First-principles data

HSE06 hybrid DFT predicts that a neutral interstitial hydrogen atom in Ru5Si3 (P63/mcm) (32-atom supercell) has a DOS within ~0.4 eV of EF of 0.435 states/eV per atom.
r2SCAN meta-GGA gives the (010) surface of Ba2GeO2Te2 (P21/m) (9.6 Å film) a surface energy of 0.3 J/m^2.
HSE12 gives substitutional nitrogen on the oxygen site (next to 1 W) in WO3 (P63cm) (substitution level 1/18) a calculated max. energy gap near EF of 1.879 eV, a calculated ε(lowest unoccupied) − ε(highest occupied) of 1.879 eV, a cell spin magnetic moment of 1 Bohr magnetons and a largest local spin magnetic moment μ_spin of 0.575 Bohr magnetons. Experiment gives WO3 (P21/c) a band gap of 2.8 eV (n-type).
DFT (PBEsol) gives substitutional radium on the cesium site in Cs2SrCdAs2 (P-4m2) (substitution level 1/8) a ΔE_sub of 0.0 eV.
rVV10 gives Mo2SSe2Te (Cm) a softest optical mode frequency at q = 0 (negative if unstable) of 22.46 cm-1.
r²SCAN+D3(BJ) gives substitutional molybdenum on the titanium site (site 2 of 2) in Ba2LaTi3O9 (P2/m) (substitution level 1/6) a ΔE_sub of 3.7 eV.
DFT (PBEsol) predicts that the (100) surface of AgBiSTe (P4/nmm) (7.0 Å film) has a work function Φ of 4.9 eV.
r2SCAN meta-GGA gives substitutional nitrogen on the oxygen site in Sr3AlO (Pm-3m) (substitution level 1/8) a cell parameter a of 5.187 Å, a doped-site bond distance d_avg, averaged over the 6 nearest neighbours of 2.558 Å and a relative change in mean atomic volume of 0.668 %.